First-principles data

At the PBE level, monoclinic VBaCs2I6 [#14] shows an atomic volume of 47.2 Å^3/atom.